| formula | system | method | remark | Ge 3d5/2 binding energy (referenced to the vacuum level of the adsorbate-free surface, calibrated to one measured line) [eV] | E_B(Ge 3d5/2) − E_B(substrate Ge 3d5/2) [eV] |
|---|---|---|---|---|---|
| H:Si0.5Ge0.5(100)-(2×1) with both atoms of every dimer singly H-terminated | surface Ge atom (bonded to H and 2 Ge, and to Br of the adsorbate; level with the adsorbate-free surface's top heavy atom) beside reacted Br2 (split into Br (on Ge) and Br (on Si)), coverage 0.82 per nm² | PBEsol ΔSCF on r2SCAN+rVV10 geometries | its lab check passed, but had no case like this; one random arrangement of the alloy; a 3p hole stands in for the 3d one; other products may be lower | 34.35 | 0.66 |
| bare Ge(100), with buckled dimers (p(2×2)) | surface Ge atom (bonded to 3 Ge, and to C of the adsorbate; 0.4 Å below the adsorbate-free surface's top heavy atom) beside reacted ZnEt2 (split into C2H5Zn (on Ge) and C2H5 (on Ge)), coverage 0.78 per nm² | HSE06 ΔSCF on r2SCAN+rVV10 geometries | its lab check passed, but had no case like this; a 3p hole stands in for the 3d one; other products may be lower | 34.00 | 0.18 |